We ran PBE+D3(BJ) on Al3 As4 B4 Ga1 N4 (#187) (remark: doubtful: the cell and its end members may not have kept one structure) and found that its mixing enthalpy with respect to P6̄m2 AlBNAs and P6̄m2 GaBNAs is -0.876 meV/atom.